[HSE06] Ac2Be2O5 (C2/c): volume = 12.2 Å³/atom
[r2SCAN+rVV10] Pd6FeTi (P4/mmm, No. 123), (0 0 1)-oriented surface: surface energy = 2.12 J/m2
[HSEsol] chalcopyrite CdSnP2 (I-42d): electronic permittivity = 9.82, lowest optical vibration at Γ = 62 cm⁻¹, highest vibration at Γ, with the longitudinal shift = 371 cm⁻¹, largest principal static permittivity = 12.36 [experimental value: electronic permittivity 10 (chalcopyrite, 300 K, unpolarized, infrared)]
[HSE06 with spin-orbit coupling] SnBi2Te4 (R-3m, No. 166): inversion energy by HSE06 (negative if inverted) = -0.43 eV
[PBEsol, from the optical spectrum] Al16Pd3Y4 (P4/mmm, No. 123), wavelength: 633, thickness: 10: plasma energy of the free electrons = 3.07 eV
[r2SCAN+U+rVV10] SrMn5Br12 (C2/m): bulk modulus = 20 GPa
[r2SCAN] Al3RhTb2 (R-3m, No. 166), (20-25)-oriented surface: surface energy = 1.53 J/m2
[r2SCAN] AlIn4Zr5 (P4/mmm, No. 123): shear modulus = 57 GPa, Young's modulus = 144 GPa
[r2SCAN+rVV10] ZnHgTe2 (P-4m2, No. 115), (1 1 0)-oriented surface: surface energy = 0.37 J/m2
[PBEsol] Heusler AlZrCu2: bulk modulus = 143 GPa
[r2SCAN+rVV10] Sn4KS8 (C2/m, No. 12): shear modulus = 13 GPa, Young's modulus = 32 GPa
[r2SCAN] Ga8Sr3 (Immm, No. 71), (0 1 7)-oriented surface: surface energy = 0.82 J/m2
[r2SCANh] ZnBeSi2As4 (I-4, No. 82): formation energy = -0.30 eV/atom
[HSE06] In2ZnGeAs4 (I-42m, No. 121): calculated least direct gap = 0.66 eV, calculated band gap with spin-orbit coupling = 0.53 eV
[AMSET without the carriers' screening of phonons (r2SCAN's bands fitted to HSE06's, with spin-orbit coupling)] GaCu2BS4 (I-4, No. 82), temperature: 600, bands: hse06, carriers: holes, doping: 19: mobility of holes at 600 K by AMSET = 15 cm²/(V s), mobility of holes at 600 K by AMSET along the second-best axis = 14 cm²/(V s), share of polar phonons in the pure crystal's scattering of holes at 600 K = 96 %, rate at which polar phonons scatter holes in the pure crystal at 600 K = 99.3 per ps, mobility with 10¹⁹ holes per cm³ at 600 K by AMSET = 10 cm²/(V s), conductivity with 10¹⁹ holes per cm³ at 600 K by AMSET = 16 S/cm
[PBEsol] Ga2Co3Nb2 (R3m, No. 160): shear modulus = 60 GPa, Young's modulus = 163 GPa